Calculated properties

When the reaction PH3(g) → PH2* + H* (dissociative adsorption) at the two atoms of one dimer (bare Si and bare Si) on clean silicon (001) 2×1 surface under an equibiaxial in-plane strain of −1.5% (2.29 nm² supercell) is calculated with r²SCAN+rVV10, the length of the new P-Si bond in the product is 2.27 Å and the length of the new H-Si bond in the product is 1.49 Å.